First-principles data

reaction Hf(cyclo[CCHCHCHCH])Cp(NH)* → HfCp(NH)* + cyclo[CCHCHCHCH]* on Hf/N-terminated HfN(100)
functional: rev-vdW-DF2
Hf-C distance in the transition state (breaking bond): 3.20 Å
magnitude of the transition state's imaginary frequency (rigid slab): 23 cm-1
net Bader charge on the adsorbate in the transition state: -1.30 e
zero-point correction to the forward barrier: 0.03 eV